{"formula": "CaNi2(VO)2(PO4)4", "sg": "Pmc21", "xc": "r2SCAN+U", "enthalpy of formation [eV atom⁻¹]": -2.37}